{"formula": "Cu2InGaO4", "sg": "P-3m1", "case": "+1.6% biaxial strain in the (10-10) plane", "xc": "HSE03", "remark": "doubtful: it includes the strain energy of another functional's geometry", "E_strain [meV per atom]": 11.28}
{"formula": "PtNiGe2", "sg": "Pmn21, orthorhombic", "case": "+1% uniaxial strain along [001]", "xc": "PET-OMat-S (machine-learned potential)", "cell volume per atom [Å3/atom]": 15.5}